Calculated properties

quaternary Heusler MnFeCoGa (superlattice with a 1 + 1 repeat) was studied in optB88-vdW, where its density of states N(E) averaged over approximately EF ± 0.4 eV equals 0.896 states/eV per atom, its near-EF spin polarization equals 70.71 % and its max. atomic spin moment ms equals 2.477 μB. Within r²SCAN, tetragonal CuRuAl₂ in P4/mmm (superlattice with a 3 + 3 repeat) is found to have a density of states N(E) averaged over approximately EF ± 0.4 eV of 0.405 states/eV per atom. tetragonal LaAg₂AlPb in P4/mmm (superlattice with a 2 + 2 repeat) was studied in MS-PBEl, where its density of states N(E) averaged over approximately EF ± 0.4 eV equals 0.451 states/eV per atom. monoclinic IrGaSi in P2/c (superlattice with a 2 + 2 repeat) was studied in GGA-PBEsol, where its density of states N(E) averaged over approximately EF ± 0.4 eV equals 0.278 states/eV per atom. Within mBEEF, cubic Ti₃Pt in Pm-3m is found to have a density of states N(E) averaged over approximately EF ± 0.4 eV of 1.362 states/eV per atom. Within OFR2, tetragonal ScAuCd in P4/mmm is found to have a density of states N(E) averaged over approximately EF ± 0.4 eV of 0.499 states/eV per atom. hexagonal AgAuIn₄ in P-6m2 (superlattice with a 3 + 3 repeat) was studied in r²SCAN (remark: doubtful: the k-mesh, or the interpolation on it, may be too coarse), where its density of states N(E) averaged over approximately EF ± 0.4 eV equals 0.309 states/eV per atom. orthorhombic Hf₂CoPd in Amm2 was studied in OFR2, where its density of states N(E) averaged over approximately EF ± 0.4 eV equals 0.728 states/eV per atom. Within mTASK, tetragonal CaUSi₄ in I-4m2 (superlattice with a 1 + 1 repeat) is found to have a density of states N(E) averaged over approximately EF ± 0.4 eV of 0.715 states/eV per atom, a near-EF spin polarization of 42.13 % and a max. atomic spin moment ms of 2.427 μB. Within r²SCAN, tetragonal Mn₄FeCoGe₂ in P-4m2 (superlattice with a 1 + 1 repeat) (remark: doubtful: the run may have ended in a false, metastable or unconverged electronic or spin state) is found to have a density of states N(E) averaged over approximately EF ± 0.4 eV of 0.496 states/eV per atom and a max. atomic spin moment ms of 3.581 μB. ScIr3B2 in P6/mmm was studied in LDA (VWN), where its density of states N(E) averaged over approximately EF ± 0.4 eV equals 0.424 states/eV per atom. PdRu in P-3m1 (2 + 2 superlattice) was studied in N12, where its density of states N(E) averaged over approximately EF ± 0.4 eV equals 1.163 states/eV per atom. orthorhombic WPt in Pmma was studied in WC, where its density of states N(E) averaged over approximately EF ± 0.4 eV equals 0.616 states/eV per atom. Within BLYP, W2B3 in Cmcm is found to have a density of states N(E) averaged over approximately EF ± 0.4 eV of 0.397 states/eV per atom. Within GGA-PBEsol, Ni6SnSb in Fm-3m (1 + 1 superlattice) is found to have a density of states N(E) averaged over approximately EF ± 0.4 eV of 0.627 states/eV per atom. Within rSCAN, tetragonal Fe₂PtPdSiGe in P4mm (superlattice with a 1 + 1 repeat) is found to have a density of states N(E) averaged over approximately EF ± 0.4 eV of 0.524 states/eV per atom, a near-EF spin polarization of -65.85 % and a max. atomic spin moment ms of 2.198 μB. Within LDA, tetragonal InSn in P4/mmm (superlattice with a 3 + 3 repeat) is found to have a density of states N(E) averaged over approximately EF ± 0.4 eV of 0.483 states/eV per atom. tetragonal Mo₄Fe in I4/m was studied in rMS-RPBEl, where its density of states N(E) averaged over approximately EF ± 0.4 eV equals 0.749 states/eV per atom, its near-EF spin polarization equals 15.43 % and its max. atomic spin moment ms equals 2.307 μB. NbIr3 in P63/mmc was studied in GGA-PBEsol, where its density of states N(E) averaged over approximately EF ± 0.4 eV equals 0.408 states/eV per atom. trigonal ordered YAgSi₀.₅Ge₀.₅ in P-3m1 (superlattice with a 2 + 2 repeat) was studied in HISS (remark: doubtful: the k-mesh, or the interpolation on it, may be too coarse), where its density of states N(E) averaged over approximately EF ± 0.4 eV equals 0.204 states/eV per atom. Within AM05, CoPdB2 in Pmc21 (1 + 1 superlattice) is found to have a density of states N(E) averaged over approximately EF ± 0.4 eV of 0.497 states/eV per atom. Within r²SCAN, orthorhombic YLuGe₂ in Pbcm (superlattice with a 2 + 2 repeat) is found to have a density of states N(E) averaged over approximately EF ± 0.4 eV of 0.444 states/eV per atom. Within BEEF-vdW, rhombohedral Sc₂Os₃Co in R-3m is found to have a density of states N(E) averaged over approximately EF ± 0.4 eV of 0.910 states/eV per atom, a near-EF spin polarization of -23.01 % and a max. atomic spin moment ms of 0.806 μB. Within WC, tetragonal ordered Ta₀.₅Nb₀.₅Al₃ in P4/mmm (superlattice with a 1 + 1 repeat) is found to have a density of states N(E) averaged over approximately EF ± 0.4 eV of 0.178 states/eV per atom.